DFT-PBE run on NiPt₃GeSi₃ [Pm], under biaxial strain of -3.6% in the (010) plane, other dimensions fixed finished: DOS near E_F (about ±0.2 eV) = 0.268 states/eV per atom, strain energy per atom = 49.76 meV per atom, mean in-plane normal stress in the tension-positive convention = -16.17 GPa
PET-OMat-S (machine-learned potential) run on Nb₂WIrO₈ [Cmm2] (remark: without LO-TO splitting) finished: ω_max(Γ) = 720 cm^-1
PBE0@PBE run on Zn2STe [R3m] finished: calculated smallest direct gap = 1.869 eV
GFN1-xTB (tight binding) run on ZrSi₅N₈ [I-4] (remark: doubtful: the cell is unstable against strain in DFT) finished: Voigt–Reuss–Hill shear modulus = 59.36 GPa, modulus of elasticity (Hill average) = 161.6 GPa, C11 = 249.5 GPa, C12 = 183.8 GPa, C13 = 160.9 GPa, C33 = 242.0 GPa
HSE06@PBE run on SiC3 [Imm2], +3% uniaxial strain along [100] finished: calculated smallest direct gap = 2.203 eV
DFT-PBEsol run on Mo₃Re₇ [P3m1], under 2.5 GPa finished: (V − V_0)/V_0 = -0.713 %
MACE-MPA-0 (machine-learned potential) run on KScZr₂O₆ [Pmm2] finished: lowest zone-center optical phonon frequency (negative if imaginary) = 71.31 cm^-1
HSE06@PBE run on Cs₂TaNbO₆ [Pmm2] finished: calculated smallest direct gap = 4.219 eV
GW (G0W0 from PBE) run on hexagonal cadmium(II) sulfide finished: calculated smallest direct gap = 2.247 eV; vs experimental value: band gap 2.5 eV (wurtzite)
DFT-PBEsol run on fcc iridium [Fm-3m] finished: bulk modulus K = 391 GPa; vs experimental value: bulk modulus 355 GPa (fcc)
DFT-PBEsol run on Mg₂ZnO₃ [P-3m1], under biaxial strain of +3% in the (0001) plane, other dimensions fixed (remark: without LO-TO splitting) finished: ω_max(Γ) = 573 cm^-1
PW91 run on ZrSn₃S₈ [R-3m] finished: electron band mass = 0.45 mₑ
DFT-PBEsol run on In5AlN6 [Cm], at 2.5 GPa finished: unit cell dimension a = 12.68 Å, b lattice parameter = 3.436 Å, unit-cell parameter c = 8.170 Å, mass density = 6.617 g/cc, average nearest-neighbour interatomic distance = 2.052 Å, shortest center-to-vertex distance in the N coordination polyhedron = 1.889 Å
HSE06@PBE run on In₃GaSe₃S [P3m1] finished: calculated smallest direct gap = 1.038 eV
MACE-MPA-0 (machine-learned potential) run on GaAlS₃ [Cm] finished: cell volume per atom = 19.6 Å³/atom
DFT-r2SCAN run on face-centered cubic palladium, under 3 GPa finished: DOS near E_F (about ±0.2 eV) = 2.038 states/eV per atom, average v_F = 2.976 10⁵ m/s, melting point = 1677 K; vs experimental value: Pd (cubic, Fm-3m) at ambient pressure: melting point 1827 K
DFT-PBE run on Mn₄SnP₁₀ [R3m] finished: unit cell dimension a = 7.178 Å, unit-cell parameter c = 18.43 Å
WC run on InGaAsP [Cm], -2% biaxial strain in the (010) plane finished: strain energy per atom = 8.290 meV per atom, mean in-plane normal stress in the tension-positive convention = -2.757 GPa
DFT-PBE run on Zr₄SSe₅Te₂ [Pm] finished: DOS near E_F (about ±0.4 eV) = 0.450 states/eV per atom
DFT-r2SCAN run on Rb₂Mn₃O₇ [P-42₁m] finished: magnetization M = 0.75 μ_B/atom
DFT-PBEsol run on SiGe [I-4m2] finished: cell volume per atom = 21.3 Å³/atom
PET-OMat-S (machine-learned potential) run on YMnS₃ [Pm-3m] (remark: without LO-TO splitting) finished: ω_max(Γ) = 388 cm^-1
DFT-PBEsol run on β-quartz silicon dioxide finished: total energy with respect to the P3121 structure = 5.43 meV per atom
BLYP run on ordered Ge₀.₅Si₀.₅O₂ [Cmmm] finished: lowest zone-center optical phonon frequency (negative if imaginary) = 156.3 cm^-1